First-principles data

Formula & Symmetry & Method & Atomic volume [Å³/atom] \\
\hline
orthorhombic La$_4$Bi$_2$SeS & Imma & r2SCAN+rVV10 & 31.3 \\